Computed values

When GaIn5P6 (No. 157) is calculated with PET-MAD-S 1.6 (machine-learned potential), the B0 is 67 GPa.